1. one Sr atom on a free-standing trigonal-prismatic (1H) MoS2 monolayer with two adjacent S top-bottom pairs missing, at the saddle point for penetration through the sheet: r2SCAN+rVV10 ΔE_def(sheet) 3.08 eV